First-principles data

the In₃Ga₂P₅ (100) surface (I4̄m2, No. 119) (8.2 Å slab) was studied in PBE, where its average distance from each atom to its closest neighbor equals 2.458 Å, its separation of the film's two opposite outermost atomic planes equals 6.780 Å and its minimum atomic pair distance r_min equals 2.350 Å.
the L1₁-ordered PtCu (112̄0) surface (6.8 Å slab) was studied in PBE, where its average distance from each atom to its closest neighbor equals 2.595 Å, its separation of the film's two opposite outermost atomic planes equals 5.263 Å and its minimum atomic pair distance r_min equals 2.578 Å.
the L12 LaPd₃ (111) surface (Pm3̄m, No. 221) (7.2 Å slab) was studied in PBEsol, where its average distance from each atom to its closest neighbor equals 2.865 Å, its separation of the film's two opposite outermost atomic planes equals 5.105 Å and its minimum atomic pair distance r_min equals 2.844 Å.
Within PBEsol, the (11-20) surface of LiNbS3 (R-3) (9.2 Å film) is found to have an average distance from each atom to its closest neighbor of 2.340 Å, a separation of the film's two opposite outermost atomic planes of 8.936 Å and a minimum atomic pair distance r_min of 2.231 Å.
The (010) surface of orthorhombic CsPbBr3 (Pnma) (4.5 Å film) was studied in PBEsol, where its average distance from each atom to its closest neighbor equals 2.918 Å, its separation of the film's two opposite outermost atomic planes equals 5.161 Å and its minimum atomic pair distance r_min equals 2.731 Å.
Within PBE+D3(BJ), a freestanding sheet of ScSbSe₂Te (R3m, No. 160) (2-layer slab) is found to have an average distance from each atom to its closest neighbor of 2.803 Å, a thickness t measured between outermost atomic centres of 16.40 Å and a mean interlayer distance of 9.626 Å.
the LaNi₂Si₂ (100) surface (I4/mmm, No. 139) (4.1 Å slab) was studied in PBEsol, where its average distance from each atom to its closest neighbor equals 2.373 Å, its separation of the film's two opposite outermost atomic planes equals 2.298 Å and its minimum atomic pair distance r_min equals 2.294 Å.
the scheelite SrWO₄ (001) surface (5.9 Å slab) was studied in PBEsol, where its average distance from each atom to its closest neighbor equals 1.898 Å, its separation of the film's two opposite outermost atomic planes equals 4.698 Å and its minimum atomic pair distance r_min equals 1.759 Å.